Computed values

crystal, symmetry, system, method, result
tetragonal InGaTe₅, "I-4, #82", -, DFT (PBEsol), mean atomic volume 31.7 Å³ per atom
orthorhombic HInO₂ (100), "Pmn2₁, #31", thickness t = 8.2 Å, revPBE, E_vac − E_CBM 4.33 eV
In17RuP12As6, Cm, -, DFT (PBEsol), lattice parameter along the a axis 15.46 Å; b 12.54 Å; lattice parameter c 9.958 Å
Pt, Fm-3m, -, DFT (PBEsol), average DOS within approximately ±0.4 eV of the Fermi level 1.434 states/eV per atom